First-principles data

| Compound | Space group | Case | Method | Remark | ΔE_f [eV] |
|---|---|---|---|---|---|
| Ga₂Al₂N₃As | P1 | neutral missing Al atom (site 2 of 4), 32-atom host supercell, chemical potentials taken from the elemental phases | PET-OMat-S (machine-learned potential) | - | 4.81 |
| PtPdTe₂Se₂ | Pc | neutral Te-on-Se antisite defect (next to 1 Pd, 2 Pt and 1 Te), 24-atom host supercell, chemical potentials taken from the elemental phases | r2SCAN meta-GGA | - | 0.02 |
| Ta3NbCo8 | P-4m2 | neutral Ta vacancy (next to 12 Co, 2 Nb and 2 Ta), 24-atom cell, from the pure elements | N12 | doubtful: it includes the strain energy of another functional's geometry | 3.70 |
| Cd₃STe₂ | P3m1 | neutral missing Te atom (site 4 of 4), 48-atom host supercell, chemical potentials taken from the elemental phases | vdW-DF3-opt1 | doubtful: it includes the strain energy of another functional's geometry | 2.51 |
| Ba₇Al₄Ge₉ | Fmm2 | neutral missing Ba atom (13-fold site), 40-atom host supercell, chemical potentials taken from the elemental phases | mBEEF | doubtful: it includes the strain energy of another functional's geometry | 2.21 |
| GeSiC | P1 | neutral Ge vacancy (site 1 of 4), 48-atom cell, from the pure elements | r2SCAN+SOC | doubtful: it includes the strain energy of another functional's geometry | -0.59 |
| Ba₂PbB₆O₁₂ | R-3 | neutral missing O atom (next to 2 B), 42-atom host supercell, chemical potentials taken from the elemental phases | SevenNet-l3i5 (machine-learned potential) | - | 5.37 |
| NbW₂Mo₈ | C2/m | neutral interstitial C, 33-atom host supercell, chemical potentials taken from the elemental phases | DFT (PBEsol) | - | 1.24 |
| Ba₈IrO₂ | P-1 | neutral O self-interstitial, 33-atom host supercell, chemical potentials taken from the elemental phases | r2SCAN meta-GGA | - | -4.99 |
| Au2Sn3 | P63/mmc | neutral Au vacancy, 40-atom cell, Sn-rich | WC | doubtful: it includes the strain energy of another functional's geometry | 0.37 |
| Ca2Ir3ZnGa4 | P-4m2 | neutral Ir-on-Ca antisite, 30-atom cell, from the pure elements | DFT (PBEsol) | - | 3.60 |
| HfZr₃S₄Se₄ | P1 | neutral Se self-interstitial, 24-atom host supercell, chemical potentials taken from the elemental phases | r2SCAN+D3(BJ) | - | 1.69 |
| Mo₂NiAl₉ | P1 | neutral missing Al atom (site 5 of 5), 36-atom host supercell, chemical potentials taken from the elemental phases | r2SCAN+rVV10 | - | 2.33 |
| Ru₆CoCuAl₈ | P4/mmm | neutral missing Ru atom (site 4 of 4), 32-atom host supercell, chemical potentials taken from the elemental phases | HSE06 hybrid DFT | doubtful: it includes the strain energy of another functional's geometry | 1.48 |
| BaLaPd2Sb2 | P-3m1 | neutral Ba-on-La antisite, 24-atom cell, from the pure elements | DFT (PBEsol) | doubtful | 1.11 |
| Tl₂TiFCl₄ | P4/mmm | neutral missing F atom, 32-atom host supercell, chemical potentials taken from the elemental phases | DFT (PBEsol) | - | 5.77 |